{"compound": "tetragonal Fe4Ni", "space_group": "I4/m, No. 87", "method": "DFT-r2SCAN", "V/N [Å³ per atom]": 11.6}
{"compound": "rhombohedral Hg3Ga2Se6", "space_group": "R3, No. 146", "method": "r2SCAN+rVV10", "V/N [Å³ per atom]": 27.1}